## W in Im$\bar{3}$m, Ir on W's site at the 1/2⟨111⟩ screw dislocation, b = 1/2⟨111⟩, ξ ∥ ⟨111⟩, defect repeated periodically every 8.2 Å along the line
GGA-PBEsol results
Ir nearest-neighbour distance in bulk: 2.75 Å
Lowdin charge of Ir, bulk: 0.31 e

## Al in Fm$\bar{3}$m, Ir on Al's site at the top of the slip by 1/6[11-2] on (111)
r2SCAN meta-GGA results
nearest-neighbour distance of Ir at the site closest to the fault plane: 2.632 Å
shortest interatomic distance to Ir at a site far from the fault: 2.749 Å
relaxation volume far from the fault: -7.3 Å3

## Ir atom inserted into amorphous HfSiO$_{4}$, for q = +3, averaged over cells with only the lowest-energy site of each counted
r2SCAN meta-GGA results
remark: this method missed its lab check; a learned potential made the glass
nearest-neighbor distance of Ir: 1.95 Å